Computed values

crystal	case	functional	remark	result
Ti in place of one Ru atom 2.1 Å below the Ru(0001) surface	-	r2SCAN+rVV10 on rescaled rev-vdW-DF2 geometries	the same calculation in rev-vdW-DF2 missed its lab check on pure metals	substitution energy (Ti taken from solid Ti, Ru returned to solid Ru) -1.63 eV; segregation energy (from the like site 4.2 Å deep, negative if this site is favored) -0.59 eV
Al/Ni-terminated NiAl(110) with one outermost Al atom replaced by Ga	-	RPBE on rescaled rev-vdW-DF2 geometries	the same calculation in rev-vdW-DF2 missed its lab check on pure metals	substitution energy (Ga taken from gaseous GaH3 minus 3/2 H2, Al returned to solid Al) -1.01 eV; segregation energy (from the like site 4.2 Å deep, negative if this site is favored) -0.44 eV
Sn_Ir defect 4.4 Å below the Ir(111) surface	-	r2SCAN+rVV10 on rescaled rev-vdW-DF2 geometries	the same calculation in rev-vdW-DF2 missed its lab check on pure metals	substitution energy (Sn taken from solid α-Sn, Ir returned to solid Ir) 0.63 eV
F substituting for one Si atom at a depth of 3.1 Å in Si-terminated C54 TiSi₂(111)	axes a < b < c	BEEF-vdW on rescaled rev-vdW-DF2 geometries	the same calculation in rev-vdW-DF2 missed its lab check on pure metals; the clean surface is partly reconstructed	substitution energy (F taken from gaseous HF minus ½ H2, Si returned to solid Si) 1.66 eV; segregation energy (from the like site 4.4 Å deep, negative if this site is favored) -0.43 eV
one hafnium atom incorporated on the silicon sublattice of NiSi at 0.3 Å below the Ni/Si-terminated (111) face	axes b < a < c	r2SCAN+rVV10 on rescaled rev-vdW-DF2 geometries	the same calculation in rev-vdW-DF2 missed its lab check on pure metals	substitution energy (Hf taken from solid Hf, Si returned to solid Si) -0.36 eV; segregation energy (from the like site 4.9 Å deep, negative if this site is favored) -0.89 eV
Ru_Ni defect at a site 4.0 Å under the (111) surface of ferromagnetically ordered Ni	-	rev-vdW-DF2	this method missed its lab check on pure metals	substitution energy (Ru taken from solid Ru, Ni returned to ferromagnetic solid Ni) 0.52 eV
Cl in place of one Si atom in the top plane of the Si-terminated hexagonal MoSi2(10-11) surface	Cl relaxes off the site	BEEF-vdW on rescaled rev-vdW-DF2 geometries	the same calculation in rev-vdW-DF2 missed its lab check on pure metals; metastable, as the impurity lies lower away from the site	substitution energy (Cl taken from gaseous HCl minus ½ H2, Si returned to solid Si) -0.20 eV; segregation energy (from the like site 4.5 Å deep, negative if this site is favored) -4.74 eV
P_Mo defect 0.7 Å below the Mo(111) surface	-	r2SCAN+rVV10 on rescaled rev-vdW-DF2 geometries	the same calculation in rev-vdW-DF2 missed its lab check on pure metals	substitution energy (P taken from gaseous PH3 minus 3/2 H2, Mo returned to solid Mo) -1.66 eV; segregation energy (from the like site 5.2 Å deep, negative if this site is favored) -1.91 eV